DFT results

Crystal	Case	Functional	Remark	¹⁷O quadrupolar coupling constant C_Q [MHz]	Quadrupole asymmetry parameter η
amorphous In-Ga-Zn oxide (In:Ga:Zn = 1:4:1)	O atom (bonded to 1 In, 2 Ga and 1 Zn; to 1 In and 2 Ga without the defect; 3.96 Å from the defect) at an O vacancy holding two H (charge +2; as one H on metal and a hydroxyl; the missing O was bonded to 2 Ga and 1 Zn; nearest metals Ga at 1.8 Å, Ga at 1.9 Å, Zn at 2.6 Å, Ga at 2.9 Å and Ga at 3.7 Å)	r²SCAN	such values missed their lab check; a learned potential made the glass	1.87	0.82